Calculated properties

DFT (PBEsol) run on Hf₃TaMn₄ (P4/mmm), Bi_Ta center, 1 out of 4 (remark: doubtful: two programs disagree under PBEsol) finished: electronic density of states near the Fermi level (within about 0.4 eV) = 1.072 states/eV per atom, cell spin magnetic moment = 8.954 Bohr magnetons
HSE06 hybrid DFT run on Cr₃Au₅ (Cmmm), Cu_Cr center (8-fold site), 16.7% Cu doping (remark: not the ground state) finished: electronic density of states near the Fermi level (within about 0.4 eV) = 0.287 states/eV per atom, spin polarisation near the Fermi level = 6.37 %, cell spin magnetic moment = 22.82 Bohr magnetons, highest spin moment of any atom = 4.151 Bohr magnetons
rVV10 run on TiMoSe₄ (C2/m), two-dimensional structure, 1-layer slab finished: electronic density of states near the Fermi level (within about 0.2 eV) = 0.636 states/eV per atom
r2SCAN meta-GGA run on La₅Ag₄ (010) (C2/m), slab thickness = 6.0 Å finished: vacuum work function = 3.0 eV
r2SCAN meta-GGA run on NiAgIn₂ (100) (Imm2), slab thickness = 8.8 Å finished: electronic density of states near the Fermi level (within about 0.2 eV) = 0.428 states/eV per atom
r2SCAN meta-GGA run on SrRu₂O₆ (P3̄1m), N_O center, 1 out of 18 finished: lattice parameter a = 5.252 Å, c-axis length = 5.126 Å, mean distance between the dopant and its 2 nearest neighbours = 1.802 Å, relative variation of the volume per atom = 0.088 %
vdW-DF3-opt2 run on Y3IrAg2 (P-3m1), (10-10) surface, 17.1 Å film (remark: doubtful: it includes the strain energy of another functional's geometry) finished: γ_surf = 1.3 J/m2
HSE06 hybrid DFT run on Fe₂Pd₈Sb (001) (C2/m), slab thickness = 11.8 Å (remark: doubtful: it includes the strain energy of another functional's geometry) finished: γ_surf = 1.6 J/m2